DFT results

1. BaMg₃C₄O₁₂ in R32, No. 155: DFT-r2SCAN m* of holes parallel to the (001) plane 8.7 mₑ
2. Bi₂Eu₂KCs in P4mm, No. 99: r²SCAN+rVV10 m* of holes parallel to the (001) plane 38 mₑ
3. Mn₃Rb₂Br₈ in R3̄m, No. 166: r²SCAN+U+rVV10 m* of holes parallel to the (001) plane 1.9 mₑ
4. SnZnMgO₄ in Imma, No. 74: DFT-r2SCAN a-axis hole mass m_h,a 1.0 mₑ, m_h* (∥ c) 5.1 mₑ, effective mass of holes in the b direction 12 mₑ
5. InRb₅Br₆ in C2/m, No. 12: r²SCAN+rVV10 hole effective mass perpendicular to the ab plane 4.4 mₑ, a-axis hole mass m_h,a 5.3 mₑ, effective mass of holes in the b direction 28 mₑ
6. TlS3Cl in P-1: r²SCAN+rVV10 valence-band hole effective mass at an angle of 24° to the reciprocal axis a* 0.95 mₑ, m_h* at 9° from [110] 1.8 mₑ, m_h at 21° to the (001) plane normal 2.9 mₑ
7. Pu₂CdMgO₈ in Cmmm, No. 65: DFT-r2SCAN m_h* (∥ c) 1.4 mₑ, effective mass of holes in the b direction 23 mₑ, a-axis hole mass m_h,a 24 mₑ
8. AlAs in P42/mnm: DFT-r2SCAN m* of holes parallel to the (001) plane 0.37 mₑ, m_h* (∥ c) 1.4 mₑ